{"formula": "the gas-phase dissociative electron attachment e⁻ + RhF4 → RhF3 + F⁻", "xc": "ωB97M-V//ωB97X-D3(BJ)", "remark": "not checked against measurements", "thermodynamic threshold energy at 0 K [eV]": -0.80}
{"formula": "TaAs (tantalum arsenide)", "sg": "I41md, #109", "case": "freestanding 1.8 nm (112) film, asymmetric slab of 16 atomic layers, Ta-terminated top surface", "xc": "r²SCAN", "remark": "magnetic here, unlike the bulk, perhaps spuriously", "interplanar spacing after geometry optimisation (planes 1 and 2 from the top, negative owing to their interchange) [Å]": -0.163, "separation of atomic planes 2 and 3 from the top after relaxation [Å]": 2.067, "separation of atomic planes 3 and 4 from the top after relaxation [Å]": 0.554}
{"formula": "Mo_2 adsorbed on pristine β-Si3N4(0001)", "case": "no chemical reaction with the support", "xc": "GGA-PBEsol", "remark": "the same calculation in r2SCAN+rVV10 missed its lab check; an atom lies within the surface; the surface is metastable, as it has a lower form; the flat form isn't level", "energy of the heaped or upright form less the flat-lying form [eV]": -0.62}
{"formula": "reactant complex of the gas-phase abstraction Ir(EtCp)(chd) + H → Ir(cyclo[C(CH2CH2)CHCHCHCH])(chd) + H2", "case": "doublet; chd: 1,3-cyclohexadiene", "xc": "PW6B95-D3(BJ)//ωB97X-D3(BJ)", "remark": "not checked against measurements", "relative enthalpy ΔH at 298 K (isolated reactants taken as zero) [kJ mol⁻¹]": -2.1}
{"formula": "Ni in place of one Pd atom 1.9 Å below the Pd(100) surface", "xc": "r2SCAN+rVV10 on rescaled rev-vdW-DF2 geometries", "remark": "the same calculation in rev-vdW-DF2 missed its lab check on pure metals; reference state: magnetic, but relaxed without spin", "segregation energy ΔE_seg referenced to a like site 3.9 Å beneath the surface (negative values favour this site) [eV]": 0.05}
{"formula": "reduced-density amorphous InGaZnO4 (ρ = 5.24 g cm⁻³)", "case": "In atom (neighbours O at 2.05, 2.05, 2.06, 2.21 and 2.30 Å; nearest metal Zn at 3.12 Å; 2.61 Å from the defect) at interstitial H (charge +1; as a hydroxyl; nearest metals In at 2.6 Å, In at 2.7 Å, In at 2.7 Å, Zn at 2.7 Å and Zn at 3.6 Å)", "xc": "r²SCAN", "remark": "such values missed their lab check, which had only other elements; a learned potential made the glass", "indium-115 quadrupolar coupling C_Q [MHz]": -230, "EFG tensor asymmetry": 0.72}
{"formula": "amorphous mixed oxide of indium, gallium and zinc in the atomic proportions 2:2:1", "case": "O atom (bonded to 3 In and 1 Ga; to 3 In without the defect; 3.23 Å from the defect) at interstitial H (charge +1; as a hydroxyl; nearest metals Ga at 2.4 Å, In at 2.6 Å, In at 2.7 Å, In at 3.0 Å and Ga at 3.3 Å)", "xc": "r²SCAN", "remark": "not checked against measurements; a learned potential made the glass; includes a lasting rearrangement of the glass; without the cell's charged background, about 0.2 eV higher per unit of positive charge; with the core hole its sign may differ", "ΔEB(O 1s, initial state) with respect to the pristine-film O average [eV]": 0.13, "initial-state O 1s core-level shift (CLS) from the same atom's binding energy in the pristine structure [eV]": 0.50}
{"formula": "gaseous Ru(OH)", "case": "name: hydroxoruthenium", "xc": "PBE0-D3(BJ)//ωB97X-D3(BJ)", "remark": "not checked against measurements; a ground state's spin is unsure", "adiabatic electron affinity (AEA) [eV]": 0.90}
{"formula": "gas-phase reaction Ag(OEt) → AgH + MeCHO", "xc": "ωB97M-V//PBE0-D3(BJ)", "remark": "not checked against measurements", "enthalpy of activation at 298 K (one step) [kJ mol⁻¹]": 103.3, "ΔG‡ (298 K, 1 bar), one step [kJ mol⁻¹]": 104, "ΔG‡ (500 K, 1 bar), one step [kJ mol⁻¹]": 103, "ΔG‡ (700 K, 1 bar), one step [kJ mol⁻¹]": 103}
{"formula": "gas-phase dissociative electron attachment e⁻ + SiCl3(NMe2) → SiCl3⁻ + NMe2", "xc": "PBE0-D3(BJ)//ωB97X-D3(BJ)", "remark": "not checked against measurements", "thermodynamic threshold energy at 0 K [eV]": 1.15}
{"formula": "reaction HCl* → Cl* + H* on Si-terminated tetragonal MoSi2(112) precovered with 3.2 CH per nm²", "case": "simulation cell of 1.24 nm² in the surface plane", "xc": "r2SCAN+rVV10//rev-vdW-DF2", "remark": "not checked against measurements", "reaction energy with each species adsorbed separately [eV]": -2.32}
{"formula": "gas-phase electron-impact dissociative ionization e + HfOCl → HfCl⁺ + O + 2e", "xc": "PBE0-D3(BJ)//ωB97X-D3(BJ)", "remark": "not checked against measurements", "thermodynamic threshold energy at 0 K [eV]": 14.45}
{"formula": "F on O's site in amorphous In-Ga oxide (In:Ga = 1:2)", "case": "Fermi level at the conduction band minimum, against ½F2 and ½O2", "xc": "HISS", "remark": "a learned potential made the glass; not checked against measurements; some sites trap no further electrons", "σ of the defect formation energy E^f over all sampled sites for q = +1 [eV]": 0.40}
{"formula": "isolated MgO(100) slab of 4 cation planes built from the B1 (Fm-3m) phase", "case": "clean surface", "xc": "r2SCAN on r2SCAN+rVV10 geometries", "remark": "not checked against measurements", "surface energy γ (mean of both faces) [J/m^2]": 1.1, "energy relative to the bulk rock salt (Fm-3m) phase [meV per cation]": 299.8, "vacuum-level difference ΔE_vac between the two sides (absolute value) [eV]": 0.00}
{"formula": "SiClI2 surface species on C54-TiSi2(131) with Si and Ti in the outermost layer (axis lengths a < b < c)", "xc": "optB88-vdW//rev-vdW-DF2", "remark": "the same calculation in rev-vdW-DF2 missed its lab check; some starts fell apart, so it may be short-lived", "ΔE_form (ref. HCl(g), SiH4(g), HI(g), H2(g)) [eV]": -4.88}
{"formula": "Σ19 (532)[-111] symmetric tilt grain boundary in CsCl-type NiAl", "xc": "RPBE", "remark": "not checked against measurements; may depend on the cell's size", "work of separation [J/m^2]": 2.57}
{"formula": "GeCl4(ads) on bare α-phase Al2O3(0001)", "case": "coverage 0.73 per nm², reacted: split into GeCl3 (on Al and O) and Cl (on Al), 1 Ge-Cl bond opened", "xc": "r2SCAN+rVV10", "remark": "not checked against measurements; other products may be lower", "reactive chemisorption energy, gas-phase reference (negative = exothermic) [eV]": -1.97}
{"formula": "AsH3 adsorbed on bare cubic TaN(100), distorted", "case": "coverage 0.65 per nm², intact", "xc": "r2SCAN+rVV10", "remark": "this method missed its lab check; the thin slab distorts; the surface is metastable, as it has a lower form; at best metastable, as a reacted form is lower in r2SCAN+rVV10", "adsorption energy E_ads (negative = exothermic) [eV]": -0.78}
{"formula": "third intermediate in the aqueous cleavage of the Si-N bond of Si(OH)3-NH2 (a cluster model of silicon nitride) by F⁻", "case": "2 further explicit waters, etchant at 1 mol/L, associative path; at this point: adduct", "xc": "ωB97M-V/SMD//B3LYP-D4", "Si-N Wiberg bond order (bond to the leaving group)": 0.37, "partial charge on the central Si from IAO population analysis [e]": 1.86, "IAO partial charge of the leaving nitrogen atom [e]": -0.77, "Si-F Wiberg bond order (new bond)": 0.48}
{"formula": "R-type MoSe2 homobilayer with AbA AbA stacking", "case": "stacking written from the bottom layer up, anion sites capitalized", "xc": "r2SCAN+rVV10", "remark": "not checked against measurements", "total energy referenced to the AbA BcB-stacked structure [meV per unit cell]": 71.68, "perpendicular distance between facing atomic planes of neighbouring layers [Å]": 3.874}
{"formula": "ScBr⁻ formation by electron attachment to gas-phase ScOBr with loss of a neutral oxygen atom", "xc": "CCSD(T)//ωB97X-D3(BJ)", "remark": "not checked against measurements; some of this molecule's thresholds have a large triples correction", "thermodynamic threshold energy at 0 K [eV]": 5.94}
{"formula": "hydroxylated monoclinic ZrO2 (-111) surface with a bridging OH density of 4.5 nm⁻²", "case": "reaction O-H* + Hf(OtBu)4 → O-Hf(OtBu)3* + tBuOH (Hf(OtBu)4 = tetrakis(tert-butoxo)hafnium), supercell area 1.33 nm², p_gas = 10 Pa", "xc": "transition-state theory on optB88-vdW//r2SCAN+rVV10", "remark": "r2SCAN+rVV10 missed its lab check on sticking probabilities", "lg(k_rev/s⁻¹), T = 250 °C": 12.9, "log10 of the reaction probability at 250 °C": 0.0}
{"formula": "gaseous butanethiol (BuSH)", "case": "C atom (bonded to 2 H, C and S), isolated-molecule calculation", "xc": "r2SCAN ΔSCF on r2SCAN+rVV10 geometries", "C 1s XPS binding energy on the vacuum scale with single-line experimental calibration [eV]": 291.28, "C 1s binding energy shift relative to C bonded to 4 H in gas-phase CH4 [eV]": 0.44, "C 1s initial-state shift vs. C bound to 4 H in CH4(g) [eV]": 1.48, "C 1s BE shift due to final-state effects, referenced to C with 4 bonded H neighbors in CH4 vapor [eV]": -1.04}
{"formula": "(31-44) twin boundary in hcp Ru", "xc": "r²SCAN", "largest cavity radius, center to nearest nucleus [Å]": 2.25}
{"formula": "amorphous mixed oxide of indium, gallium and zinc in the atomic proportions 1:1:2", "case": "O atom (of a hydroxyl; neighbours Zn at 2.09 Å (which has 4 O), In at 2.32 Å (5 O); H at 0.975 Å; 0.98 Å from the defect) at an O vacancy holding two H (charge +2; as one H on metal and a hydroxyl; the missing O was bonded to 3 In and 1 Zn; nearest metals Zn at 1.9 Å, In at 2.0 Å, In at 2.3 Å, In at 2.9 Å and Zn at 3.7 Å)", "xc": "r²SCAN", "remark": "not checked against measurements; a learned potential made the glass; without the cell's charged background, about 0.2 eV higher per unit of positive charge; with the core hole its sign may differ", "ΔEB(O 1s, initial state) with respect to the pristine-film O average [eV]": 0.92, "initial-state O 1s core-level shift (CLS) from the same atom's binding energy in the pristine structure [eV]": 0.95}
{"formula": "gas-phase reaction Co(acac)3 + H2O → Co(OH)(acac)2 + Hacac", "case": "acac: acetylacetonato", "xc": "ωB97M(2)//PBE0-D3(BJ)", "remark": "not checked against measurements; a ground state's spin is unsure", "reaction enthalpy at 298 K [kJ mol⁻¹]": 162.0}
{"formula": "single Ir adatom at an Mg-substituted B-type step of Ir(111), with every second edge atom replaced by Mg", "xc": "RPBE", "remark": "the same calculation in r2SCAN+rVV10 missed its lab check on barriers; the adatom is metastable, as it's lower once it enters or rearranges the surface; the added element's arrangement is assumed", "upper-terrace surface diffusion activation energy, hop mechanism [eV]": 0.438, "energy barrier for hops parallel to the step, at its lower edge [eV]": 0.737, "barrier for adatom descent by rolling over the step edge, from the upper-edge site [eV]": 1.055, "saddle-point energy for hopping down the step relative to the terrace-diffusion saddle point [eV]": 0.266, "push-out barrier for step descent, from the upper edge [eV]": 0.438, "Ehrlich–Schwoebel barrier for exchange (step-descent saddle energy minus terrace saddle energy) [eV]": -0.350}
{"formula": "the reaction CH3NC* + O* → CH2NC* + OH* on W(110)", "xc": "optB88-vdW//rev-vdW-DF2", "remark": "the same calculation in rev-vdW-DF2 missed its lab check", "reaction barrier referenced to the separately adsorbed reactants [eV]": 1.79}
{"formula": "an isolated pair of neutral C and La atoms", "case": "lowest electronic state found, relative to the separate atoms", "xc": "scalar-relativistic LDA", "remark": "not checked against measurements", "potential energy of interaction with the atoms 0.15 Å apart [eV]": 10976.7, "potential energy of interaction with the atoms 0.2 Å apart [eV]": 6286.5, "potential energy of interaction with the atoms 0.25 Å apart [eV]": 3870.5, "potential energy of interaction with the atoms 0.3 Å apart [eV]": 2544.6, "potential energy of interaction with the atoms 0.35 Å apart [eV]": 1766.4, "potential energy of interaction with the atoms 0.4 Å apart [eV]": 1268.2}
{"formula": "gaseous BN", "case": "name: boron mononitride", "xc": "B2GP-PLYP-D3(BJ)//ωB97X-D3(BJ)", "adiabatic ionization energy (AIE) [eV]": 11.23, "adiabatic electron affinity (AEA) [eV]": 3.03}
{"formula": "a-HfO2 slab with 6.7 surface OH per nm²", "case": "reaction O-H* + Hf(NMe2)4 → O-Hf(NMe2)3* + HNMe2 (Hf(NMe2)4 = tetrakis(dimethylamido)hafnium) at a full inhibitor layer of butylamine (bound by BuNH2 + OH* → C4H10N* + H2O; 4.2 per nm²), lateral cell area: 1.19 nm²", "xc": "r2SCAN+rVV10", "remark": "not checked against measurements; a surface atom is drawn up, over an unknown barrier; an unconfirmed saddle; one patch of a glass that a learned potential made", "ΔETS (vs. separated reactants) [eV]": 1.65, "transition-state energy relative to the adsorbed state [eV]": 2.39, "transition-state energy difference between the inhibited and uninhibited surfaces (inhibited − uninhibited, each at its best site) [eV]": 3.70}
{"formula": "gaseous InH(OtBu)⁺", "case": "cation of: (tert-butoxo)hydridoindium", "xc": "ωB97M-V//ωB97X-D3(BJ)", "spin multiplicity of the ground state": 1}